Computed values

Calculations on TiO (space group P-62m) (-1.5% biaxial strain in the (0001) plane) with r²SCAN yield a strain perpendicular to the (0001) plane of 1.001 %. With r²SCAN, we obtain for Ge2Si3Sn2 (space group R3m) (-0.8% biaxial strain in the (0001) plane) a strain perpendicular to the (0001) plane of 0.319 %. Calculations on Li14N6O3P2 (space group P-3) (-2.4% biaxial strain in the (0001) plane) with r²SCAN yield a strain perpendicular to the (0001) plane of 1.411 %. With r²SCAN, we obtain for C5HfNb2Si2 (space group R3m) (-3% biaxial strain in the (0001) plane) a strain perpendicular to the (0001) plane of 1.956 %.